First-principles data

Compound & Case & Method & d$_{TS}$(Al-Cl), breaking bond [angstrom] & Rigid-slab imaginary frequency at the first-order saddle point, given as a positive number [cm^-1] & q$_{Bader}$(ads) at the TS [e] & ZPE correction to E$_a$,fwd [eV] \\
\hline
dissociation of adsorbed AlCl3 into adsorbed AlCl2 and Cl on PF3-precovered Al/Ir-terminated IrAl(110) (2.9 PF3/nm²) & periodic surface cell of 1.02 square nanometres & rev-vdW-DF2 & 3.27 & 17 & -0.05 & -0.01 \\